Computed values

1. Ge3Si5Ti8 [No. 10], +3% strain applied along the [001] axis: DFT (PBEsol) a-axis lattice constant 4.285 Å, length of lattice vector b 3.573 Å, lattice parameter c 15.55 Å, density 5.186 g/cm3, mean nearest-neighbour (NN) spacing 2.629 Å, min. Si–1NN distance 2.597 Å